Q: What does MS-PBEl give for a neutral tellurium antisite on the scandium site (site 1 of 2) in hexagonal Sc₄C₂SbTe [P6̄m2] (pure-element reservoirs, 32-atom supercell) (remark: doubtful: it includes the strain energy of another functional's geometry)?
A: The formation energy is 4.04 eV.